Simulation summary

When Mn at the symmetric tilt GB in hcp Ru with boundary plane (10-13) and tilt axis [1-210] (solute coverage 1.5 atoms/nm²) is calculated with PBEsol (remark: the same calculation in r2SCAN missed its lab check), the segregation energy at the most stable site, relative to the most stable site in bulk Ru (negative = bound) is -0.18 eV.